DFT results

RPBE run on (010)-oriented monoclinic gallium sesquisulfide surface (remark: relaxed again to a volume 10% larger than its try's) finished: DFT (RPBE) adsorption energy for C* = 4.20 eV
RPBE run on (111)-oriented MnFeGa2 surface (P4/mmm) finished: DFT (RPBE) adsorption energy for C* = 2.86 eV
RPBE run on (001)-oriented MnCu5 surface (C2/m) finished: DFT (RPBE) adsorption energy for C* = 3.22 eV
RPBE run on (041)-oriented Ca5Al2Sb6 surface (Pbam) finished: DFT (RPBE) adsorption energy for C* = 3.52 eV
RPBE run on (110)-oriented Nd3Au3Bi4 surface (I-43d) (remark: relaxed again to a volume 12% larger than its try's) finished: DFT (RPBE) adsorption energy for C* = 3.56 eV
RPBE run on Ta3B2 (P4/mbm), (201) surface finished: DFT (RPBE) adsorption energy for C* = 1.27 eV
RPBE run on (001)-oriented ZrIr2In7 surface (I4/mmm), slab: large finished: DFT (RPBE) adsorption energy for C* = 1.80 eV
RPBE run on (001)-oriented Sm2PbO surface (P4/nmm) finished: DFT (RPBE) adsorption energy for C* = 3.55 eV
RPBE run on (131)-oriented MgPd4Cu surface (Cmmm) finished: DFT (RPBE) adsorption energy for C* = 2.62 eV
RPBE run on CuAu-I ordered InGaAs2 (P-4m2), (112) surface finished: DFT (RPBE) adsorption energy for C* = 4.33 eV
RPBE run on (112)-oriented BaPd2PbAs surface (P4/nmm), slab: large finished: DFT (RPBE) adsorption energy for C* = 3.30 eV, DFT (RPBE) adsorption energy for O* = 0.60 eV, RPBE adsorption energy difference E_ads(C) − E_ads(O) = 2.697 eV
RPBE run on La2Pt7Al12 (P-6) (remark: +2.90 eV on another face) finished: DFT (RPBE) adsorption energy for C* = 2.058 eV
RPBE run on (010)-oriented MgHg2Te3 surface (Cc) (remark: relaxed again to a volume 9% larger than its try's) finished: DFT (RPBE) adsorption energy for C* = 5.14 eV
RPBE run on (101)-oriented Cu2Al2Te3Se surface (C2) finished: DFT (RPBE) adsorption energy for C* = 3.95 eV
RPBE run on TaNb2W8 (C2/m) (remark: +0.51 eV and +0.89 eV on other faces) finished: DFT (RPBE) adsorption energy for C* = 0.52 eV
RPBE run on (112)-oriented CaZn2AlSi surface (Imm2) finished: DFT (RPBE) adsorption energy for C* = 3.09 eV
RPBE run on (110)-oriented L21 Ru2NbAl surface finished: DFT (RPBE) adsorption energy for C* = 1.49 eV
RPBE run on C15 HfW2 (Fd-3m) (remark: −0.21 eV on another face) finished: DFT (RPBE) adsorption energy for C* = 0.19 eV
RPBE run on KYGeS4 (P21), (001) surface (remark: relaxed again to a volume 10% larger than its try's) finished: DFT (RPBE) adsorption energy for C* = 4.74 eV
RPBE run on (001)-oriented LaFe2Al2B surface (P4/mmm) finished: DFT (RPBE) adsorption energy for C* = 2.13 eV
RPBE run on (111)-oriented CrCoPt2 surface (P4/mmm) finished: DFT (RPBE) adsorption energy for C* = 2.636 eV, adsorption energy of CH3 calculated with the RPBE functional = 0.80 eV, relative adsorption energy Ead(C) − Ead(CH3) at the RPBE level = 1.84 eV
RPBE run on (010)-oriented Ag2HgSiTe3Se surface (Cm) (remark: relaxed again to an a axis 7% longer than its try's) finished: DFT (RPBE) adsorption energy for C* = 4.30 eV
RPBE run on (010)-oriented Fe2Co3Al surface (Cmmm), slab: large finished: DFT (RPBE) adsorption energy for C* = 1.585 eV, adsorption energy of CH3 calculated with the RPBE functional = 0.68 eV, relative adsorption energy Ead(C) − Ead(CH3) at the RPBE level = 0.91 eV
RPBE run on (110)-oriented A15 Mo3Sn surface finished: DFT (RPBE) adsorption energy for C* = 1.13 eV, DFT (RPBE) adsorption energy for O* = -0.94 eV, RPBE adsorption energy difference E_ads(C) − E_ads(O) = 2.07 eV
RPBE run on (0001)-oriented Y2Zn16In surface (R3m) (remark: relaxed again to a volume 8% larger than its try's) finished: DFT (RPBE) adsorption energy for C* = 2.43 eV
RPBE run on (111)-oriented Fe6Ga2B surface (Fm-3m), slab: large finished: DFT (RPBE) adsorption energy for C* = 2.29 eV, DFT (RPBE) adsorption energy for O* = -0.55 eV, RPBE adsorption energy difference E_ads(C) − E_ads(O) = 2.84 eV
RPBE run on SrCuP (P63/mmc), (10-12) surface finished: DFT (RPBE) adsorption energy for C* = 3.87 eV